r2SCAN meta-GGA gives manganese atom replacing nickel at the Σ3 [1-10](111) symmetric tilt grain boundary in NiAl of CsCl type (substitutional at a Ni site 2.6 Å from the GB plane, one solute per 0.57 nm²) (remark: not checked against measurements) a segregation energy E_seg (zero: solute substituting in bulk NiAl, negative: bound) of -0.41 eV.